- amorphous Al2O3 between Ru(0001) electrodes, mean line of the regular Ru atoms inside the electrode in a stack: r²SCAN ΔSCF (remark: one small model of the interface; the stack has a lower, rebuilt form) ΔE_B(Ru 3d) relative to RuO4 vapor (solid referred to the Fermi level, vapor to the vacuum level) -15.13 eV